First-principles data

We ran PBEsol+DMFT on TaTiSi4 (space group F222) and found that its highest long-lived on-site d-electron moment in the paramagnetic (PM) phase is 0.000 μ_B, its maximum equal-time d-shell moment is 1.626 μ_B and its mass enhancement factor is 1.047.

When AlSnSeS (space group Ima2) is calculated with DFT-HSE06, the average volume per atom is 25.3 A^3/atom.

We ran r2SCAN+D4 on Hg3Sb2I2 (space group P-1) and found that its N(E) within ~0.2 eV of EF is 0.063 states/eV per atom.

We ran DFT-PBEsol on TaFeIr2 (space group I-4m2) (on the lattice of CrFeIr2) and found that its N(E) within ~0.2 eV of EF is 0.736 states/eV per atom, its mean magnitude of the group velocity on the Fermi surface is 3.854 10⁵ m/s and its largest single-site spin moment (m_max) is 0.000 μ_B.